Calculated properties

According to HSE, tetragonal La1 O1 Sb1 Zn1 (P4/nmm) has a net magnetic moment μ of 0.0 Bohr magnetons per atom.
At the r²SCAN level, palmierite-type barium phosphate (spin polarization neglected) shows a calculated E_g of 5.9 eV.
According to HSE, orthorhombic rubidium stannate (Rb2SnO3) (Cmcm) has a calculated E_g of 3.9 eV.
According to r2SCAN+rVV10, a neutral Ag vacancy in AgZnInTe3 (Cm) has a net magnetic moment of the vacancy supercell relative to the pristine supercell of 0.00 μB.
Experimentally, CdGa2Se4 (I-4) has a density of 5.32 g/cm³ (defect chalcopyrite). According to r2SCAN+rVV10, defect chalcopyrite cadmium gallium selenide has a density ρ of 5.28 g/cm3, an energy above the lowest-energy combination of other phases of -18 meV/atom and a cohesive energy per atom of 3.33 eV atom⁻¹.
At the GGA-PBEsol level, tetragonal Ge1 La4 Se3(100) (I4/mmm) shows a WF of 2.8 eV.
At the r2SCAN+rVV10 level, Pt3Se4 (R-3m) shows a net magnetic moment μ of 0.0 Bohr magnetons per atom.
According to HSE, tetragonal Cs3 F7 Zn2 (I4/mmm) has a calculated E_g of 6.7 eV.
At the r²SCAN level, monoclinic Au1 In3 Mg6 (P2_1/m) shows a K_0 of 48 GPa.
In the lab, CaO (Fm-3m) shows a shear modulus of 81 GPa (rock salt, 298 K, Hill average of single-crystal constants, ultrasonic pulse) and a Young's modulus of 200 GPa (ceramic). According to r²SCAN, rock-salt calcium oxide (Fm-3m) has a modulus of rigidity (G) of 82 GPa and a Young's modulus E of 199 GPa.
At the r²SCAN level, hexagonal Ni1 Sc1 Sn1(10-12) (P-62c) (spin polarization neglected) shows an E_surf of 1.3 J/m².
At the r²SCAN level, a neutral oxygen-site vacancy in monoclinic Cl2 Er1 O3 Rb1 Se1 (P2_1/c) (O-rich limit) shows a defect formation energy of 3.1 eV.
At the r2SCANh level, a neutral Se vacancy in CuGa3As2Se2 (P-4m2) (Se-rich) shows a defect formation energy of 3.4 eV.
At the r2SCAN+rVV10 level, BaCu3Se3 (Pm-3n) shows a volume per atom of 22 A^3/atom.
According to r²SCAN, orthorhombic Ga2 Sc3 Tc1 (Cmmm) has a formation energy from the elements of -0.6 eV atom⁻¹.
According to r²SCAN, triclinic Co4 Mg1 O36 P12 (P1) (remark: the magnetic order is undecided) has a net magnetic moment μ of 0.3 Bohr magnetons per atom.
At the r²SCAN level, orthorhombic triiron boride shows a ΔE for the lowest-energy site swap of two unlike atoms of 2.44 eV.
At the r²SCAN level, LaPdPt3B (P6/mmm) shows a K_0 of 175 GPa.
At the r2SCAN+rVV10 level, Pd3Se4 (Fd-3m) shows a modulus of rigidity (G) of 16 GPa and a Young's modulus E of 45 GPa.
At the r²SCAN level, orthorhombic Lu7 Pd2 Te2(010) (Imm2) shows an E_surf of 0.9 J/m².
At the HSE06, as a correction to r2SCAN level, the (010) surface of Na2MgSiO4 (Pc) (remark: about 0.4 eV less on a face of like energy) shows an ionisation potential at the HSE06 level of 6.59 eV and an electron affinity χ calculated with HSE06 of 0.95 eV.
At the r²SCAN level, a neutral carbon-site vacancy in rhombohedral C4 Nb1 Sc1 Zr2 (R-3m) shows a net magnetic moment of the vacancy supercell relative to the pristine supercell of 0.00 μB.
At the r2SCAN+rVV10 level, orthorhombic O3 Pb1 Rb2 (Cmc2_1) shows a K_0 of 47 GPa.
At the r2SCAN+U level, monoclinic Ca1 Ge2 Ni1 O6 (C2/c) shows a density ρ of 4.79 g/cm3 and an energy above the lowest-energy combination of other phases of 6 meV/atom.